DFT results

compound  case  functional  remark  core-level N 1s binding energy (from the Fermi level, calibrated to one measured line) [eV]
clean (110) surface of RuAl  N atom (bonded to 2 C and Si, and to Ru of the surface; one of 2 alike) of intact adsorbed SiMe2(NMe2)2, surface coverage 1.00 nm⁻²  RPBE ΔSCF on r2SCAN+rVV10 geometries  its lab check passed, but had no case like this; the hole is probably overscreened in this small cell  399.65